With GAM, we obtain for Zr6C2N (P-31m) a mean density of states in a window of roughly ±0.4 eV centred on EF of 0.784 states/eV per atom.

Calculations on manganese at the cobalt position (Mn_Co) (next to 12 Co) in Cr23C6-type Co23B6 (1 in 23) with r²SCAN yield a mean density of states in a window of roughly ±0.4 eV centred on EF of 0.817 states/eV per atom, a spin polarization near the Fermi level of -56.24 %, a total magnetization of the cell of 36.46 μ_B and a maximum local spin moment of 3.532 μ_B.

With PBEsol, we obtain for the neutral scandium vacancy (V_Sc) in ScRuGa5 (P4/mmm, No. 123) (28-atom cell) a mean density of states in a window of roughly ±0.4 eV centred on EF of 0.403 states/eV per atom.

Calculations on a neutral Ni-on-Sc antisite (6-fold site) in Sc3Ni4P4 (C2/m) (33-atom cell) with HSE06 yield a mean density of states in a window of roughly ±0.4 eV centred on EF of 0.272 states/eV per atom.

Calculations on the neutral scandium vacancy (V_Sc) in YScInAl (F-43m, No. 216) (32-atom cell) with r²SCAN yield a mean density of states in a window of roughly ±0.4 eV centred on EF of 0.509 states/eV per atom.

Calculations on D019 Ti3Sn with LDA yield a mean density of states in a window of roughly ±0.4 eV centred on EF of 1.274 states/eV per atom.

Calculations on silver at the titanium position (Ag_Ti) in TiW7 (P-4m2, No. 115) (1 in 4) with r²SCAN yield a mean density of states in a window of roughly ±0.4 eV centred on EF of 0.605 states/eV per atom.

Calculations on hafnium at the zirconium position (Hf_Zr) (site 2 of 2) in Zr4TiN5 (R-3m, No. 166) (8.33% Hf) with PBEsol yield a mean density of states in a window of roughly ±0.4 eV centred on EF of 0.348 states/eV per atom.

With r2SCAN-L, we obtain for zirconium at the titanium position (Zr_Ti) in TiCuAl5 (R3m, No. 160) (1 in 4) a mean density of states in a window of roughly ±0.4 eV centred on EF of 0.556 states/eV per atom.

With PBEsol, we obtain for the neutral niobium vacancy (V_Nb) in a sheet of triniobium octabromide (33-atom cell) (remark: doubtful: the average over energy may be far from the value at the Fermi level itself, and can even change the other way) a mean density of states in a window of roughly ±0.4 eV centred on EF of 0.305 states/eV per atom.

With LDA, we obtain for nickel at the cobalt position (Ni_Co) (next to 7 Si and 1 V) in VCo2Si3 (R3m, No. 160) (1 in 8) a mean density of states in a window of roughly ±0.4 eV centred on EF of 0.408 states/eV per atom.

Calculations on Pd3Ag13 (Amm2, No. 38) with PBEsol yield a mean density of states in a window of roughly ±0.4 eV centred on EF of 0.261 states/eV per atom.

Calculations on cadmium at the magnesium position (Cd_Mg) in MgScCu2 (Fm-3m, No. 225) (1 in 8) with vdW-DF2 yield a mean density of states in a window of roughly ±0.4 eV centred on EF of 0.663 states/eV per atom.

With r²SCAN, we obtain for gold at the nickel position (Au_Ni) in NbNi2Al (P4/mmm, No. 123) (12.5% Au) a mean density of states in a window of roughly ±0.4 eV centred on EF of 0.687 states/eV per atom.

With PBEsol, we obtain for niobium at the scandium position (Nb_Sc) (8-fold site) in Sc5Ge3 (P63/mcm, No. 193) (5% Nb) a mean density of states in a window of roughly ±0.4 eV centred on EF of 0.709 states/eV per atom.

With PBEsol, we obtain for MnFeSn4 (I422, No. 97) a mean density of states in a window of roughly ±0.4 eV centred on EF of 0.628 states/eV per atom, a spin polarization near the Fermi level of -30.54 % and a maximum local spin moment of 2.190 μ_B.